First-principles data

Formula & Space group & Case & Functional & Remark & Result & expt. \\
\hline
potassium ruthenium bromide (K$_2$RuBr$_6$) & C2/m, monoclinic & (001) surface, thickness t = 11.8 Å & r2SCAN+D3(BJ) & - & largest spin moment on one atom 1.500 μB & - \\
LaHCl$_2$ & P6$_3$/mmc, hexagonal & $\mathrm{V_{La}}$ (q = 0), 32-atom host supercell & MVS & doubtful: differences from other cells or methods may come from unequal k-meshes, smearings or other settings & largest spin moment on one atom 0.265 μB & - \\
HfTi2VO8 & Immm & (001) surface, 9.9 Å film & HSE06 & - & largest spin moment on one atom 0.855 μB & - \\
sodium chromium selenide (NaCrSe$_2$) & R3m, rhombohedral & - & r2SCAN & - & largest spin moment on one atom 3.088 μB & NaCrSe2 (R-3m): ordered moment 2.36 μB (for Cr, powder neutron diffraction) \\
Cs$_2$MoOCl$_5$ (100) & I4mm, tetragonal & thickness t = 10.7 Å & r2SCAN+D3(BJ) & - & largest spin moment on one atom 0.467 μB & - \\
rubidium manganese sulfide (Rb$_2$Mn$_3$S$_4$) & Ibam, orthorhombic & - & SOGGA11 & not the ground state & largest spin moment on one atom 4.323 μB & - \\
titanium vanadium oxide (TiVO$_4$) & I4$_1$md, tetragonal & (110) surface, thickness t = 11.4 Å & HSE06 & - & largest spin moment on one atom 1.478 μB & - \\
manganese zirconium tungsten oxide (Mn$_2$ZrWO$_8$) & Cmmm, orthorhombic & - & HSE06 & not the ground state & largest spin moment on one atom 3.535 μB & - \\
MnSbS2Cl & Pnma & (010) surface, 7.5 Å film & HSE06 & not the ground state & largest spin moment on one atom 4.516 μB & - \\
potassium nickel rhodium chloride (KNiRhCl$_6$) & P312, trigonal & - & r2SCAN & - & largest spin moment on one atom 1.566 μB & - \\
vanadium tungsten molybdenum telluride (V$_2$WMoTe$_8$) & P3m1, trigonal & - & SCAN+rVV10 & - & largest spin moment on one atom 1.291 μB & - \\
manganese hafnium fluoride (MnHfF$_6$) & R-3, rhombohedral & - & r2SCAN & - & largest spin moment on one atom 4.450 μB & - \\
4Hb-TaSe2 & P63/mmc & V substituting for Ta (site 2 of 2), 25% V & r2SCAN+D3(BJ) & - & largest spin moment on one atom 1.279 μB & - \\
γ-GaSe & R3m & Re substituting for Se (site 2 of 2), 1 in 14 & r2SCANh & doubtful: differences from other cells or methods may come from unequal k-meshes, smearings or other settings & largest spin moment on one atom 2.340 μB & - \\
pseudo-hollandite TlCr$_5$S$_8$ & - & - & LDA & not the ground state & largest spin moment on one atom 3.226 μB & - \\
potassium osmium fluoride (KOsF$_6$) & R-3, rhombohedral & - & PBEsol+SOC & doubtful: the moment doesn't fit the electron count, so bands are partly filled on this k-mesh & largest spin moment on one atom 2.028 μB; largest orbital moment on one atom, in size 0.145 μB & - \\
Fe4Co3 & R-3m & (0001) surface, 17.0 Å film & LDA & - & largest spin moment on one atom 2.915 μB & - \\
CoSbO4 & C2/c & - & TM & - & largest spin moment on one atom 1.750 μB & - \\
gold cobalt oxide (AuCoO$_2$) & R-3m, rhombohedral & (11-20) surface, thickness t = 10.0 Å & EV93 & - & largest spin moment on one atom 2.595 μB & - \\
Cs$_2$H$_2$SSe & P1, triclinic & $\mathrm{V_{H}}$ (q = 0) (next to 1 S), 36-atom host supercell & HLE17 & doubtful: differences from other cells or methods may come from unequal k-meshes, smearings or other settings & largest spin moment on one atom 0.557 μB & - \\
calcium ruthenium copper oxide (Ca$_2$RuCuO$_6$) & R3, rhombohedral & - & optB88-vdW & - & largest spin moment on one atom 1.015 μB & - \\
thortveitite-type Mn$_2$As$_2$O$_7$ (110) & - & thickness t = 5.2 Å & PBEsol & not the ground state; doubtful: the result may have an error that comes from the set-up or the analysis & largest spin moment on one atom 4.173 μB & - \\
neptunium selenide (Np$_2$Se$_5$) & P4$_2$/nmc, tetragonal & - & HSE06 & - & largest spin moment on one atom 3.436 μB & - \\
magnesium yttrium cobalt oxide (MgY$_2$CoO$_6$) & R-3, rhombohedral & - & HSE06 & - & largest spin moment on one atom 0.996 μB & - \\